A neutral Ru-on-Nb antisite in TiNbRu6 (space group P4/mmm) (32-atom cell) was studied in r2SCAN meta-GGA, where its mean radial displacement of the defect's first coordination shell (positive outward) equals -0.065 Å and its maximum host-atom displacement equals 0.104 Å.